Computed values

According to DFT (r2SCAN), the V<sub>O</sub>–H<sub>i</sub> pair in m-hafnia (oxygen site having 4 hafnium neighbours, mean distance 2.20 Å, excess of spin-up over spin-down worth 1 μB at charge 0 and 0 μB at charge -1, charge 0 relaxed to a metastable form) (remark: one charge is never the lowest (negative U); one vibration describes it poorly; from an extrapolated curve; such barriers missed their lab check, and real ones can be far lower) has a classical electron capture barrier at charge 0 from the configuration coordinate diagram of 0.15 eV and an activation barrier for capture of an electron at charge 0, Marcus model of 0.11 eV.

According to hybrid DFT (HSE06), the Hf<sub>Ga</sub>–V<sub>O</sub> pair in beta-gallium(III) oxide (Ga site with 6 O at avg. 2.00 Å and O site with 4 Ga at avg. 2.01 Å, spin moment 1 μB for charge +2 and 0 μB for charge +1, metastable state at charges +2 and +1) (remark: one charge is never the lowest (negative U); the pair isn't bound at some charges; the host also self-traps holes; such barriers missed their lab check, and real ones can be far lower) has a classical hole trapping barrier from configuration-coordinate potential energy curves, defect charge +1 before capture of 0.28 eV and a ΔE<sub>b</sub> for h⁺ capture (Marcus), initial charge state +1 of 0.23 eV.

At the DD-r2SCAN level, a P<sub>Ga</sub> center in cubic gallium phosphide (total magnetization (μB): 0 for q = +2, 1 for q = +1) (remark: such barriers missed their lab check, and real ones can be far lower) shows a classical hole trapping barrier from configuration-coordinate potential energy curves, defect charge +1 before capture of 0.15 eV and a ΔE<sub>b</sub> for h⁺ capture (Marcus), initial charge state +1 of 0.22 eV.

At the DD-r2SCAN level, Ir on Al's site in wurtzite AlN in P63mc (net spin 1 μB at charge -3 and 0 μB at charge -4) (remark: an unsure charge correction; such barriers missed their lab check, and real ones can be far lower) shows a classical electron capture barrier at charge -3 from the configuration coordinate diagram of 0.05 eV and an activation barrier for capture of an electron at charge -3, Marcus model of 0.05 eV.

According to HISS, a Co<sub>Ge</sub> center in tetragonal germania (total magnetic moment 2 μB for q = -1 and 3 μB for q = -2, metastable configuration at q = -1) (remark: a lower electronic state was found; such barriers missed their lab check, and real ones can be far lower) has a classical electron capture barrier at charge -1 from the configuration coordinate diagram of 0.09 eV, an activation barrier for capture of an electron at charge -1, Marcus model of 0.11 eV and a ΔE<sub>b</sub> for h⁺ capture (Marcus), initial charge state -2 of 0.69 eV.

According to hybrid DFT (HSE06), the Li<sub>Zn</sub>–N<sub>O</sub> pair in IGZO (InGaZnO<sub>4</sub>) in P2/m (ordered-cation cell, O site, neighbours 2 Ga + 2 Zn, d<sub>avg</sub> = 2.03 Å, M = 2 μB (q = +2), M = 1 μB (q = +1), metastable at q = +1) (remark: one charge is never the lowest (negative U); from an extrapolated curve; such barriers missed their lab check, and real ones can be far lower) has a classical electron capture barrier at charge +2 from the configuration coordinate diagram of 0.02 eV.

According to DD-r2SCAN, the Si<sub>C</sub>–H<sub>i</sub> pair in 4H-silicon carbide in P6<sub>3</sub>mc (k-type C site, M = 1 μB (q = 0), M = 0 μB (q = -1), metastable structure at q = 0) (remark: one charge is never the lowest (negative U); such barriers missed their lab check, and real ones can be far lower) has a classical electron capture barrier at charge 0 from the configuration coordinate diagram of 1.50 eV, an activation barrier for capture of an electron at charge 0, Marcus model of 1.76 eV, a classical hole trapping barrier from configuration-coordinate potential energy curves, defect charge -1 before capture of 2.15 eV and a ΔE<sub>b</sub> for h⁺ capture (Marcus), initial charge state -1 of 1.20 eV.

According to DFT (r2SCAN), the B<sub>Si</sub>–V<sub>O</sub> pair in quartz (silica) in P3<sub>2</sub>21 (total magnetization (μB): 1 for q = 0, 0 for q = -1) (remark: the pair isn't bound at some charges; one vibration describes it poorly; the carrier moves to other atoms on the way, and a lower barrier may exist; such barriers missed their lab check, and real ones can be far lower) has a classical hole trapping barrier from configuration-coordinate potential energy curves, defect charge -1 before capture of 0.77 eV and a ΔE<sub>b</sub> for h⁺ capture (Marcus), initial charge state -1 of 0.53 eV.

At the HISS level, a Hg<sub>Al</sub> center in alpha-aluminum oxide (total magnetization (μB): 2 for q = +1, 1 for q = 0) (remark: such barriers missed their lab check, and real ones can be far lower) shows a classical hole trapping barrier from configuration-coordinate potential energy curves, defect charge 0 before capture of 0.24 eV and a ΔE<sub>b</sub> for h⁺ capture (Marcus), initial charge state 0 of 0.17 eV.

According to hybrid DFT (HSE06), the In<sub>Si</sub>–Pt<sub>Si</sub> pair in silicon-I (total magnetization (μB): 1 for q = 0, 0 for q = -1) (remark: from an extrapolated curve; such barriers missed their lab check, and real ones can be far lower) has a classical electron capture barrier at charge 0 from the configuration coordinate diagram of 0.11 eV.

According to DFT (r2SCAN), a H<sub>i</sub> center in sphalerite (zinc sulphide) (total magnetization (μB): 1 for q = 0, 0 for q = -1) (remark: one charge is never the lowest (negative U); from an extrapolated curve; such barriers missed their lab check, and real ones can be far lower) has a classical hole trapping barrier from configuration-coordinate potential energy curves, defect charge -1 before capture of 0.18 eV.

At the DFT (r2SCAN) level, a Bi<sub>Y</sub> center in cubic yttria (6-fold O-coordinated Y site, mean distance 2.28 Å, total magnetic moment 1 μB for q = +1 and 0 μB for q = 0) (remark: one charge is never the lowest (negative U); the host also self-traps holes; from an extrapolated curve; such barriers missed their lab check, and real ones can be far lower) shows a classical hole trapping barrier from configuration-coordinate potential energy curves, defect charge 0 before capture of 0.01 eV.